First-principles data

We ran DFT-PBEsol on ZrSnSe2S2 (Cmmm) (1 + 1 superlattice) and found that its mass density is 4.862 g/cm³, its average distance from each atom to its closest neighbor is 2.574 angstrom, its length of lattice vector a is 8.595 angstrom, its lattice parameter b is 8.977 angstrom, its lattice parameter c is 3.824 angstrom and its average nearest-neighbor distance around S (CN = 3) is 2.566 angstrom.